First-principles data

* an antiparallel bilayer of CdI2-type PbCl2 in AbC CbA stacking, sites lettered from the bottom, anions in capitals: rev-vdW-DF2 (remark: not checked against measurements) energy measured from that of the AbC AcB stacking sequence 89.75 meV per unit cell, vertical distance between the nearest atomic planes of adjacent layers 3.654 Å
* antiparallel CdCl2/ZrSe2 heterobilayer (CdCl2 on top) in AbC CbA stacking, sites labeled bottom to top, uppercase for anions and lowercase for cations, strained to the same lattice parameter: rev-vdW-DF2 (remark: not checked against measurements; sensitive to the choice of valence shells) energy measured from that of the AbC AcB stacking sequence 64.15 meV per unit cell, vertical distance between the nearest atomic planes of adjacent layers 3.630 Å
* a bilayer of PtSSe (S-Pt-Se from the bottom) on PtSe2 in AbC CbA stacking, sites lettered from the bottom, anions in capitals, strained to a common lattice: r2SCAN+rVV10 (remark: not checked against measurements) energy measured from that of the AbC AcB stacking sequence 107.86 meV per unit cell, vertical distance between the nearest atomic planes of adjacent layers 3.782 Å, electrostatic potential difference (vacuum above minus vacuum below) 640.5 mV
* CdCl2 on SnSe2 in antiparallel stacking halfway between AbC AcB and AbC BaC, sites labeled bottom to top, uppercase for anions and lowercase for cations, strained to the same lattice parameter: rev-vdW-DF2 (remark: not checked against measurements; sensitive to the choice of valence shells) energy measured from that of the AbC AcB stacking sequence 13.50 meV per unit cell, vertical distance between the nearest atomic planes of adjacent layers 3.195 Å